Simulation summary

According to r2SCAN, orthorhombic Lu$_{2}$Ir$_{3}$B$_{6}$ (110) [Cmmm] has a work function of 4.8 eV.